Computed values

[r2SCAN+rVV10] adsorbed WCl5 on hydroxylated alpha-Al2O3(0001), 15.3 bridging OH/nm², non-dissociative adsorption, θ = 0.73 nm⁻² (remark: not checked against measurements; at best metastable, as a reacted form is lower in r2SCAN+rVV10; a bond of the surface opens): energy of adsorption, negative when adsorption is favorable = -1.29 eV